C1 Ta2 (#164), La_Ta / r2SCAN / Bader charge of La 0.95 e / magnetic moment of La 0 μB / relaxation volume 10.6 Å³ / shortest La-C distance 2.45 Å / shortest La-Ta distance 2.90 Å
hexagonal La2O3 (P-3m1), F on O's site next to Zr on La's site, charge 0, on the O site with 6 La at 2.73 Å / r2SCAN / Bader charge of La (one atom 3.3 Å from the defect's centre) 2.09 e / Bader charge of O (one atom 3.4 Å from the defect's centre) -1.38 e / Bader charge of O (one atom 3.5 Å from the defect's centre) -1.42 e / Bader charge of O (mean over 2 atoms 3.6 Å from the defect's centre) -1.38 e / Bader charge of O (one atom 4.2 Å from the defect's centre) -1.36 e / Bader charge of La (mean over 2 atoms 4.3 Å from the defect's centre) 2.08 e
La interstitial in a-In2O3, q = +3 e, averaged over the simulation cells / r2SCAN (remark: a learned potential made the glass) / Bader charge of La (at the start of migration) 2.19 e / net spin moment (at the start of migration) 0.0 μB / distance from La to its nearest atom (at the start of migration) 2.30 Å / strain energy of the glass (at the start of migration) 5.58 eV
Hf1 N1 (#225), La_Hf / r2SCAN / Bader charge of La 1.34 e / magnetic moment of La 0 μB / relaxation volume 11.2 Å³ / shortest La-N distance 2.44 Å